Simulation summary

short-circuited Rh(110)/Hf<sub>0.5</sub>Zr<sub>0.5</sub>O<sub>2</sub>(001)/Rh(110) capacitor with a polar Pca2_1 film, 8 cation planes thick, ordered alloy, fcc Rh strained to fit the film, abrupt single-domain model, polarization counted from cubic fluorite, polarized from bottom to top, with one O vacancy in the outermost layer at the top interface, one per 79 Å², neutral cell, planes counted from the interface that the polarization points away from by r2SCAN+rVV10 (remark: not checked against measurements) => polar cation–anion off-centring along the film normal in cation layer 2 0.29 angstrom, polar cation–anion off-centring along the film normal in cation layer 3 0.30 angstrom, polar cation–anion off-centring along the film normal in cation layer 4 0.30 angstrom, polar cation–anion off-centring along the film normal in cation layer 5 0.30 angstrom, polar cation–anion off-centring along the film normal in cation layer 6 0.30 angstrom, polar cation–anion off-centring along the film normal in cation layer 7 0.32 angstrom
α-cristobalite SiO<sub>2</sub>(101) surface with 4.9 single silanol groups per nm², Si atom (in C2H7O3Si; bonded to 3 O, and to O of the surface) of the adsorbed product of the step O-Si(nPr)(OMe)2* + H2O → O-Si(OH)(OMe)2* + C3H8 (earlier: Si(nPr)(OMe)3 binds at O-H and loses OMe as MeOH), coverage 0.61 per nm² by HSE06 ΔSCF on r2SCAN+rVV10 geometries (remark: not checked against measurements; the product may have lower forms) => core-level Si 2p3/2 binding-energy shift (relative to Si bonded to 3 O and C in gaseous Si(nPr)(OMe)3) 1.23 eV
Ru(0001)/a-Al<sub>2</sub>O<sub>3</sub>/Ru(0001), model's 24 Al atoms bonded to four O in the amorphous Al2O3 in a stack by PBEsol on r2SCAN geometries (remark: atoms' shifts narrowly missed their lab check; one small model of the interface; the stack has a lower, rebuilt form; the shift's zero is unsure by a few tenths of an eV; the frozen core made Al's shifts 12% off in test molecules) => avg. initial-state Al 2p BE shift vs. the mean BE in a-Al<sub>2</sub>O<sub>3</sub>, 3–5.5 Å from the metal 0.07 eV, lowest Al 2p binding energy shift in the initial-state approximation, relative to the average binding energy in amorphous Al<sub>2</sub>O<sub>3</sub> at 3–5.5 Å from the metal -0.82 eV, max. initial-state Al 2p BE shift vs. the mean BE in a-Al<sub>2</sub>O<sub>3</sub>, 3–5.5 Å from the metal 0.87 eV
Cr + Cr system (two neutral atoms in free space), lowest electronic state found, relative to the separate atoms by scalar-relativistic PBE0 (remark: not checked against measurements) => interaction energy ΔE<sub>int</sub> at 0.5 Å 1048.1 eV, interaction energy ΔE<sub>int</sub> at 0.6 Å 526.7 eV, interaction energy ΔE<sub>int</sub> at 0.7 Å 274.9 eV, interaction energy ΔE<sub>int</sub> at 0.8 Å 150.1 eV, interaction energy ΔE<sub>int</sub> at 0.9 Å 84.69 eV, interaction energy ΔE<sub>int</sub> at 1 Å 47.77 eV
gas-phase dissociative ionization e⁻ + Si(NEt2)(OMe)3 → Si(NEt2)(OMe)2 + OCH3⁺ (rearranged) + 2 e⁻ by r2SCAN-D4//ωB97X-D3(BJ) (remark: not checked against measurements) => thermochemical threshold at 0 K 12.33 eV
non-crystalline In–Ga–Zn oxide with [In]:[Ga]:[Zn] = 3:1:2, O atom (bonded to 2 In and 1 Ga; 3.12 Å from the defect) at an O vacancy (charge 0; the missing O was bonded to 3 In; nearest metals In at 1.8 Å, In at 1.8 Å, In at 2.1 Å, Ga at 3.6 Å and Zn at 3.7 Å) by LAK on r2SCAN geometries (remark: such values missed their lab check; a learned potential made the glass) => oxygen-17 quadrupolar coupling C_Q 4.30 MHz
aqueous-phase reaction between SiF<sub>3</sub>(OSiH<sub>3</sub>) and NH<sub>3</sub> forming SiF<sub>3</sub>(NH<sub>2</sub>) and SiH<sub>3</sub>(OH), undissociated molecules at 1 mol/L in pure water, no explicit solvent by ωB97M-V/SMD//B3LYP-D4 (remark: checked against only a few measurements) => reaction free energy at 25 °C 32.6 kJ/mol, electronic energy of reaction 39.7 kJ/mol
Si(111), with one H on each top Si atom, etch step (*Si)3SiH + HBr(g) → (*Si)2SiHBr + *SiH (HBr breaking the Si-Si back bond), 1.15 nm² cell by transition-state theory on ωB97M-V//r2SCAN+rVV10 with a CCSD(T) cluster correction (remark: r2SCAN+rVV10 missed its lab check on barriers) => log10 of the pseudo-first-order rate constant in s⁻¹ per free site, from the gas at 1 Torr and 25 °C -25.7, log10 of the pseudo-first-order rate constant in s⁻¹ per free site, from the gas at 1 Torr and 250 °C -13.3, log10 of the pseudo-first-order rate constant in s⁻¹ per free site, from the gas at 1 Torr and 600 °C -6.6, log10 of the rate coefficient in s⁻¹ for crossing the activation barrier from the adsorbed state, 25 °C -18.2
4H-SiC(0001) with a single hydrogen atom chemisorbed on each first-layer Si atom, etch step (*C)3SiH + HF(g) + H2O(g) → (*C)3SiF + H2(g) + H2O(g) (HF replacing H, with H2O as the proton's relay), 0.98 nm² cell by r2SCAN+rVV10 (remark: on the hexagonally stacked one of this polytype's two terraces) => highest occupied orbital energy of the initial slab on the absolute vacuum scale -6.13 eV, lowest unoccupied level of the slab relative to the vacuum level before reaction -3.29 eV, out-of-plane dipole change per cell at the transition state (relative to the surface before reaction, positive outwards) 0.41 e Å
t-phase HfO<sub>2</sub> (P42/nmc) with 6.25% La (cation-site basis) and 1.56% compensating O vacancies (O-site basis), clamped to the polar phase's (001) plane at -3% biaxial strain, in its own lowest orientation, one quasi-random Hf30La2O63 cell by DFT (LDA) (remark: the same calculation in r2SCAN+rVV10 missed its lab check; the tetragonal cell is distorted, and is tetragonal only on average) => mean strain-clamped static permittivity, electronic plus ionic 33.3, ε<sub>⊥</sub> at constant strain (4-fold axis in-plane) 40.1, lowest principal static dielectric constant at constant strain 23.8, ε<sub>2</sub>^S (static, ε<sub>1</sub>^S ≤ ε<sub>2</sub>^S ≤ ε<sub>3</sub>^S, principal values) 30.8, largest principal static dielectric constant at fixed strain 45.4
zinc-blende Si<sub>0.5</sub>Ge<sub>0.5</sub>, Cu interstitial, an ordered alloy, charge +1, atom: Ge with 4 Si at 2.40 to 2.44 Å and 1 Cu at 2.80 Å, 2.8 Å from the defect by PBEsol ΔSCF on r2SCAN geometries (remark: such values missed their lab check; one k-point can split like atoms by about 0.3 eV) => ΔE<sub>B</sub>(Ge 2p) relative to the perfect crystal 0.33 eV
substrate-free Hf<sub>0.5</sub>Zr<sub>0.5</sub>O<sub>2</sub> film 3 cation layers thick, cut parallel to the (100) plane of the antipolar Pbca crystal, indexed on a 10.0 × 5.2 × 5.1 Å cell, Hf and Zr in alternate planes, bare by r2SCAN+rVV10 (remark: not checked against measurements; it may have no barrier to the lower form; only metastable) => effective co-ordination number of cation layer 1, counting inwards from the face whose vacuum level is higher 4.3, effective co-ordination number of cation layer 2, counting inwards from the face whose vacuum level is higher 6.7, effective co-ordination number of cation layer 3, counting inwards from the face whose vacuum level is higher 5.3